compound	symmetry	case	theory	remark	result
monoclinic hafnium cobalt silicide Hf<sub>3</sub>CoSi<sub>3</sub>	C2/m, #12	Sb-on-Si substitution (SbSi) (next to 3 Co, 5 Hf and 1 Si), 5.56% Sb	MS-PBEl	doubtful: the average over energy may be far from the value at the Fermi level itself, and can even change the other way	DOS within ~0.4 eV of E<sub>F</sub> 0.505 states/eV per atom
monoclinic Zr<sub>2</sub>AuAl<sub>2</sub> intermetallic	C2/m, #12	Pd-on-Au substitution (PdAu), 16.7% Pd	PBEsol	-	DOS within ~0.4 eV of E<sub>F</sub> 0.654 states/eV per atom
hexagonal hafnium palladium phosphide Hf<sub>2</sub>PdP<sub>2</sub>(11-20) surface	P6<sub>3</sub>/mmc, #194	7.8 Å film	r²SCAN	-	surface energy 1.41 J m⁻²
TiVNi2Si3Ge	C2/m	-	MACE-MPA-0 (machine-learned potential)	doubtful: it relaxed to a cell whose proportions differ from the given one's by over 8%	incompressibility 169 GPa